With DFT-r2SCAN, we obtain for NaBF4 in I41/a (remark: without LO-TO splitting) a highest optical phonon frequency at Γ of 1101 cm-1. Calculations on TiO(SO4) in Cmc2_1, No. 36 with r2SCAN+D4 (remark: without LO-TO splitting) yield a highest optical phonon frequency at Γ of 1215 cm-1. With r2SCAN+rVV10, we obtain for ZrBr4 in I4/mmm, No. 139 (remark: without LO-TO splitting) a highest optical phonon frequency at Γ of 266 cm-1. With DFT-r2SCAN, we obtain for Pb3UO6 in Pnma, No. 62 (remark: without LO-TO splitting) a highest optical phonon frequency at Γ of 728 cm-1.